Q: What does DFT (r2SCAN) give for substitutional Cd on the Mg site (site 2 of 3) in tetragonal Mg$_{6}$LaCu$_{2}$ intermetallic [P4/mmm] (1 in 24)?
A: The substitution energy is -0.30 eV.

Task: estimate the SevenNet-l3i5 (machine-learned potential) result for substitutional Pt on the Pd site (12-fold site) in tetragonal Pd$_{5}$AgSe (palladium silver selenide) [P4/mmm] (1 in 20).
Answer: substitution energy 0.20 eV